First-principles data

With LDA, we obtain for a two-dimensional crystal of diphosphorus trisulfide (P2S3) (space group Pmn21) (thickness 1 layer) a calculated minimum vertical band gap of 2.553 eV.
With N12, we obtain for a neutral P vacancy in MnVP2O8F2 (space group P-1) (28-atom cell, from the pure elements) (remark: doubtful: it includes the strain energy of another functional's geometry) an energy of formation of 10.57 eV.
With HSE06, we obtain for perovskite CrInO3 (remark: not the ground state) an E_f of -1.94 eV/atom.
Calculations on Ti4AgAl5 (space group P4/mmm) with r²SCAN yield an atomic volume of 16.1 Å3/atom.
With MACE-MPA-0 (machine-learned potential), we obtain for ordered Cd0.4Hg0.6Te (space group Imm2) an E_f of -0.31 eV/atom.
Calculations on ZrW2O8 (space group C2/c) with B3PW91 yield a lowest photon energy hν with α ≥ 10 μm⁻¹ of 5.290 eV, a R at 589 nm of 13.56 %, a refractive index at a wavelength of 589 nm of 2.166, a k (589 nm) of 0.000, a refractive index at a wavelength of 193 nm of 2.913 and a k (193 nm) of 1.212.
Calculations on iodine on the tellurium site in Sb2Se2Te (space group R3m) (site fraction 1/7) with rVV10 yield a substitution energy of -0.22 eV.
With RS-DDH, we obtain for palladium on the germanium site in TiZr2GeO8 (space group P2) (site fraction 1/4) a calculated maximum bandgap in the neighbourhood of the Fermi energy of 4.073 eV and a calculated energy gap between occupied and unoccupied states of 4.073 eV.
With HSE06, we obtain for germanium on the carbon site (site 1 of 6) in WNb2Si3C6 (space group P3m1) (site fraction 1/24) a N(E) within ~0.4 eV of EF of 0.200 states/eV per atom.
With GGA-PBEsol, we obtain for a neutral zirconium-on-titanium antisite (site 1 of 2) in Zr2Ti4C5 (space group R-3m) (33-atom supercell, referenced to the pure elements) an energy of formation of 0.45 eV.
With GGA-PBEsol, we obtain for a neutral Pt-on-Mg antisite in MgTiPt6 (space group P4/mmm) (32-atom cell) a N(E) within ~0.4 eV of EF of 0.723 states/eV per atom.
With HSE06, we obtain for fluorine on the nitrogen site in RhCaN (space group P4/mmm) (site fraction 1/8) a N(E) within ~0.4 eV of EF of 0.332 states/eV per atom.